{"formula": "orthorhombic Ga4 S7 Sr1", "sg": "#31", "xc": "DFT (r2SCAN)", "E(VB) − E(VB−1) [eV]": 0.00}
{"formula": "monoclinic La2 N6 Sr3 U1", "sg": "#12", "xc": "DFT (r2SCAN)", "E(VB) − E(VB−1) [eV]": 0.07}
{"formula": "cubic ordered In0.125Ga0.875As", "sg": "#216", "xc": "DFT (r2SCAN)", "E(VB) − E(VB−1) [eV]": 0.00}
{"formula": "triclinic Fr2 Ge1 Li2 O4", "sg": "#2", "xc": "DFT (r2SCAN)", "E(VB) − E(VB−1) [eV]": 0.01}
{"formula": "rhombohedral La6 S12 U1", "sg": "#148", "xc": "r2SCAN+rVV10", "E(VB) − E(VB−1) [eV]": 0.01}
{"formula": "RbPaOCl4", "sg": "C2/m", "xc": "r2SCAN+rVV10", "E(VB) − E(VB−1) [eV]": 0.01}
{"formula": "Ag4Mo5O17", "sg": "P-1", "xc": "DFT (r2SCAN)", "E(VB) − E(VB−1) [eV]": 0.00}
{"formula": "orthorhombic Br4 Na2 Zn1", "sg": "#62", "xc": "r2SCAN+rVV10", "E(VB) − E(VB−1) [eV]": 0.00}
{"formula": "Cs3La2TbSe6", "sg": "C2/m", "xc": "r2SCAN+rVV10", "E(VB) − E(VB−1) [eV]": 0.00}
{"formula": "triclinic C13H19ClO3", "sg": "#2", "xc": "r2SCAN+rVV10", "E(VB) − E(VB−1) [eV]": 0.00}
{"formula": "ZrTe2Br5", "sg": "C2/m", "xc": "r2SCAN+rVV10", "E(VB) − E(VB−1) [eV]": 0.05}
{"formula": "monoclinic C13H20O5", "sg": "#4", "xc": "r2SCAN+rVV10", "E(VB) − E(VB−1) [eV]": 0.00}
{"formula": "Cs2NpTa3O12", "sg": "R-3m", "xc": "DFT (r2SCAN)", "E(VB) − E(VB−1) [eV]": 0.00}
{"formula": "monoclinic Hf3 O8 Pb1", "sg": "#3", "xc": "DFT (r2SCAN)", "E(VB) − E(VB−1) [eV]": 0.01}
{"formula": "rhombohedral Cs2 O12 Ti1 W3", "sg": "#166", "xc": "DFT (r2SCAN)", "E(VB) − E(VB−1) [eV]": 0.00}
{"formula": "rhombohedral Dy1 H2 I1", "sg": "#166", "xc": "r2SCAN+rVV10", "E(VB) − E(VB−1) [eV]": 0.94}